1. amorphous InGaZnO₄ quenched at 270 K/ps, O atom (bonded to 2 In, 1 Ga and 1 Zn; 3.96 Å from the defect) at an O vacancy (charge +2; the missing O was bonded to 2 In and 1 Ga; nearest metals Ga at 2.1 Å, In at 2.4 Å, In at 2.8 Å, Ga at 3.5 Å and In at 3.8 Å): r²SCAN (remark: not checked against measurements; a learned potential made the glass; includes a lasting rearrangement of the glass; without the cell's charged background, about 0.2 eV higher per unit of positive charge; with the core hole its sign may differ) initial-state contribution to the O 1s binding energy shift from the average over O atoms in the defect-free film 0.58 eV, ΔE_B(O 1s, initial state) with respect to the same site in the defect-free cell 0.34 eV